O vacancy near the interface of amorphous Al2O3 on cubic bixbyite In2O3(001), 7.3 Å into the bixbyite In2O3 from interface 1, at a site bonded to 4 In; HSE (remark: one site in one model; one charge is only metastable; this method missed its lab check); transition level above valence band of bixbyite In2O3 (+1/0): 2.72 eV; transition level below conduction band of bixbyite In2O3 (+1/0): -0.12 eV; transition level above valence band of amorphous Al2O3 (+1/0): 2.82 eV; transition level below conduction band of amorphous Al2O3 (+1/0): 2.62 eV